Computed values

Compound & Symmetry & Theory & Result \\
\hline
CaScMg4 & F-43m, #216 & r²SCAN & nearest neighbours (Mg–Mg) 2.99 Å; nearest neighbours (Sc–Mg) 3.52 Å; nearest neighbours (Ca–Mg) 3.53 Å \\
YCoF5 & C2/c, #15 & r²SCAN+U & nearest neighbours (Co–F) 1.98 Å; nearest neighbours (Y–F) 2.13 Å \\
Ca3Rh4Ge4 & I-43m, #217 & r²SCAN & nearest neighbours (Rh–Ge) 2.35 Å; nearest neighbours (Ca–Ge) 3.10 Å \\
SrAl2As2 & P6_3/mmc, #194 & r²SCAN & nearest neighbours (Al–As) 2.54 Å; nearest neighbours (Sr–As) 3.13 Å \\
C3H2Cl3N3 & P2_1/c, #14 & r²SCAN+rVV10 & nearest neighbours (H–N) 1.02 Å; nearest neighbours (C–N) 1.17 Å; nearest neighbours (C–C) 1.54 Å; nearest neighbours (C–Cl) 1.76 Å \\
HfPd14Cu & P4/mmm & r²SCAN & nearest neighbours (Pd–Cu) 2.74 Å; nearest neighbours (Pd–Pd) 2.74 Å; nearest neighbours (Hf–Pd) 2.75 Å \\
ReTc & P-6m2, #187 & r²SCAN & nearest neighbours (Re–Tc) 2.72 Å \\
Ag4AuF & P4/mmm & r²SCAN & nearest neighbours (Ag–F) 2.60 Å; nearest neighbours (Ag–Ag) 2.88 Å; nearest neighbours (Au–Au) 2.89 Å \\